With HSE06 on r2SCAN geometries, we obtain for a Ga atom (bonded to 4 O; 3.93 Å from the defect) at an O vacancy (charge +2; the missing O was bonded to 2 In and 1 Ga; nearest metals In at 2.3 Å, In at 2.5 Å, Ga at 3.0 Å, In at 3.2 Å and Ga at 3.4 Å) in non-crystalline InGaZnO4 (remark: such values missed their lab check; a learned potential made the glass) a quadrupole coupling C_Q of ⁷¹Ga of 17.1 MHz.